First-principles data

When BaMg2Au (R3m) is calculated with SCAN (remark: doubtful: it includes the strain energy of another functional's geometry), the formation enthalpy is -0.53 eV atom⁻¹. When ZrNbAlC (P-6m2) is calculated with TPSS, the average DOS within approximately ±0.2 eV of the Fermi level is 0.384 states/eV per atom and the ΔE relative to P63mc is 5.09 meV/atom. We ran r2SCAN on SnGe2Si5 (P-42m) (+1% uniaxial strain along [001]) and found that its average strain perpendicular to the loading direction is -0.265 %. We ran PBEsol on AgGeNO (Pmmn) and found that its average volume per atom is 11.6 Å^3/atom. We ran SCAN on SrMg2InZn (I4mm) and found that its average volume per atom is 25.6 Å^3/atom. We ran WC on YAu2In (Fm-3m) (on the lattice of ZrAu2In) (remark: without LO-TO splitting) and found that its highest phonon wavenumber at q = 0 (without LO–TO splitting) is 182 cm^-1. When Ta2PdSi2 (Immm) is calculated with r2SCAN, the minimum optical phonon frequency ω_min at the Γ point (imaginary modes negative) is 76.91 cm^-1. We ran RPA@r2SCAN on Mg2CoZn2Cu (C2/m) and found that its formation enthalpy is -0.13 eV atom⁻¹.